{"compound": "Sc₅In₂N₇", "space_group": "Immm, No. 71", "system": "[100] axis strained uniaxially by -1.6%", "method": "PET-OMAD-S (machine-learned potential)", "energy relative to the unstrained cell [meV/atom]": 3.333, "uniaxial stress, positive in tension [GPa]": -5.855}
{"compound": "thenardite (sodium sulphate)", "space_group": "Fddd, No. 70", "system": "+3% (001) biaxial strain", "method": "WC", "energy relative to the unstrained cell [meV/atom]": 6.045, "mean in-plane stress, positive in tension [GPa]": 2.309}
{"compound": "ordered AlP₀.₆As₀.₄", "space_group": "I4̄m2, No. 119", "system": "-1.5% (110) biaxial strain", "method": "r2SCAN", "energy relative to the unstrained cell [meV/atom]": 4.068, "mean in-plane stress, positive in tension [GPa]": -2.058}
{"compound": "CoRuAl₂", "space_group": "P4/mmm, No. 123", "system": "+3% [001] uniaxial strain, lateral dimensions fixed", "method": "MACE-MPA-0 (machine-learned potential)", "energy relative to the unstrained cell [meV/atom]": 10.75, "uniaxial stress, positive in tension [GPa]": 8.596}